Calculated properties

crystal & symmetry & case & functional & result \\
\hline
tetragonal CaPt2Au4 & I4/mmm & - & HISS & computed band gap 0.00 eV \\
orthorhombic MnB4 & Pnnm & (100)-plane biaxial strain: +1% & AM05 & density of states within about 0.2 eV of the Fermi level 0.198 states/eV per atom; spin polarisation near the Fermi level -16.45 %; largest spin moment on one atom 0.545 μB \\
orthorhombic Li2CuTaSe2S2 & Fmm2 & - & r2SCAN+SOC & mean electron effective mass 0.58 m_e \\
orthorhombic GaBiO4 & Cmmm & - & PBEsol & formation energy -1.30 eV/atom \\
tetragonal La2TbAg & I4/mmm & - & r2SCAN & volume 30.9 Å³/atom \\
tetragonal RbCuWO4 & I-4 & (001)-plane biaxial strain: +3% & DD-r2SCANH & computed smallest direct gap 4.691 eV \\
cubic LiYRhSb & F-43m & - & r2SCAN & volume 18.1 Å³/atom \\
monoclinic Ta2TiO6 & C2/m & C2/m ordering, 33% unlike pairs & r2SCAN & computed band gap 0.00 eV \\